{"formula": "Ti-Co-Al compound Ti2Co2Al", "sg": "P4/mbm", "case": "(100) face, 13.5 Å thick film", "xc": "DFT (LDA)", "remark": "doubtful: it includes the strain energy of another functional's geometry", "surface energy [J/m2]": 2.5}
{"formula": "Ti-Cu compound TiCu4", "sg": "Pnma", "case": "(100) face, 4.5 Å thick film", "xc": "EAM (force field)", "surface energy [J/m2]": 1.6}
{"formula": "Pt-Au-Ag compound Pt2AuAg8", "sg": "C2/m", "case": "(001) face, 18.3 Å thick film", "xc": "PET-OMAD-S (machine-learned potential)", "surface energy [J/m2]": 1.6}
{"formula": "Ca-Ru-Ga compound CaRuGa2", "sg": "Pnma", "case": "(010) face, 10.2 Å thick film", "xc": "DFT-HSE06", "remark": "doubtful: it includes the strain energy of another functional's geometry", "surface energy [J/m2]": 1.1}
{"formula": "orthorhombic BiFeO3", "case": "(100) face, 11.1 Å thick film", "xc": "DFT-HSE06", "remark": "not the ground state", "surface energy [J/m2]": 0.6}
{"formula": "NiGe", "sg": "P4/nmm", "case": "(001) surface, 9.6 Å film", "xc": "r²SCAN+rVV10", "surface energy [J/m2]": 1.6}
{"formula": "Ti2MoAu", "sg": "Fm-3m", "case": "(110) surface, 4.5 Å film", "xc": "TM", "remark": "doubtful: it includes the strain energy of another functional's geometry", "surface energy [J/m2]": 2.3}
{"formula": "Ag-Cu compound Ag4Cu3", "sg": "I4mm", "case": "(100) face, 7.1 Å thick film", "xc": "r²SCAN+SOC", "remark": "doubtful: it includes the strain energy of another functional's geometry", "surface energy [J/m2]": 1.3}